Calculated properties

A Fe atom (in C4FeO4; bonded to 4 C, and to O of the surface) of the adsorbed product of the step Fe(CO)5 → Fe(CO)4* + CO on hydroxylated α-cristobalite SiO2(101) (single silanols, 4.9 OH/nm²) (coverage 0.61 per nm²) was studied in PBEsol ΔSCF on r²SCAN+rVV10 geometries (remark: not checked against measurements; the product may have lower forms; less sure, as electrons probably drifted into a level that the hole pulls down; less sure for a transition metal in a compound), where its core-level Fe 2p3/2 binding-energy shift (relative to Fe bonded to 5 C in gaseous Fe(CO)5) equals -1.49 eV.